First-principles data

formula; system; method; remark; result
gas-phase reaction AlH2Br → AlH + HBr; -; ωB97M-V//PBE0-D3(BJ); this method missed its lab check on main-group barriers; ΔH‡ at 298 K for one step 282.6 kJ mol⁻¹
gas-phase abstraction Ir(EtCp)(cod) + OH → Ir(cyclo[C(CH2CH2)CHCHCHCH])(cod) + H2O; cod: 1,5-cyclooctadiene; r²SCAN-D4//ωB97X-D3(BJ); the same calculation in ωB97M-V missed its lab check on activation energies; activation enthalpy at 298 K relative to the separated reactants on the doublet surface -43.3 kJ mol⁻¹
gas-phase reaction SiH3OCH(CH3)2 → CH3C(CH3)O + SiH4; -; r²SCAN-D4//PBE0-D3(BJ); the same calculation in ωB97M-V missed its lab check on main-group barriers; ΔH‡ at 298 K for one step 261.8 kJ mol⁻¹
gas-phase reaction La(OiPr)3 → La(OH)(OiPr)2 + propene; -; ωB97M-V//PBE0-D3(BJ); not checked against measurements; "enthalpy of activation, ΔH‡, at T = 298 K for one step 270.2 kJ mol⁻¹; GTS − G_reactants at 298 K and 1 bar, single step 271 kJ mol⁻¹; GTS − G_reactants at 500 K and 1 bar, single step 272 kJ mol⁻¹; GTS − G_reactants at 700 K and 1 bar, single step 272 kJ mol⁻¹"
the gas-phase reaction Mo(MeCp)(CO)2(NO) + Si(OH)(NH2)3 → Mo(OSi(NH2)3)(CO)2(NO) + MeCpH; "second reactant: a molecular model of a silanol on nitride; surface modeled: silicon nitride; MeCpH: 1-methylcyclopentadiene"; ωB97M-V//ωB97X-D3(BJ); "not checked against measurements; the saddle lies below the separated products; another of the model's groups binds in the highest saddle, which may lie too low; part of the path wasn't followed, so the barrier may be higher"; enthalpic barrier at 298 K from infinitely separated reactants along the singlet reaction path 67.2 kJ mol⁻¹
gas-phase reaction AsH2(nPr) → AsH + C3H8; -; CCSD(T)//PBE0-D3(BJ); "not checked against measurements; the products need a change of spin"; enthalpy of activation, ΔH‡, at T = 298 K for one step 202.5 kJ mol⁻¹
gas-phase reaction HfCp2Cl2 + Si(OH)2(OSiH3)2 → Hf(OSi(OH)(OSiH3)2)CpCl2 + CpH; "second reactant: a molecular model of a geminal silanol; surface modeled: silica"; PBE0-D3(BJ)//ωB97X-D3(BJ); not checked against measurements; enthalpic barrier at 298 K from infinitely separated reactants along the singlet reaction path 30.8 kJ mol⁻¹
the gas-phase reaction Pt(CH3)2(CO)2 → Pt(CO)2 + C2H6; -; r²SCAN+rVV10//PBE0-D3(BJ); the same calculation in ωB97M-V missed its lab check on main-group barriers; ΔH‡ at 298 K for one step 184.1 kJ mol⁻¹